First-principles data

- KLuTe4 (P4/nbm, No. 125): r²SCAN formation energy from the elements -1.03 eV per atom